crystal, symmetry, method, result
monoclinic Ba4FeCoO6, C2/m, LDA, maximum local spin moment 2.772 μB
hexagonal HfVP, P-62m, PBEsol+SOC, net magnetic moment μ 0.26 Bohr magnetons per atom
orthorhombic Hf4Sn2Bi3Sb3, Fmm2, MACE-MPA-0 (machine-learned potential), v_t (polycrystal) 1.832 km s⁻¹; Debye temperature from elastic wave velocities 208.9 K
TiMo2Cu, F-43m, vdW-DF-cx, "near-Fermi-level density of states (DOS, window half-width ≈ 0.2 eV) 1.143 states/eV per atom; Fermi-surface average of v_F 2.432 10⁵ m/s"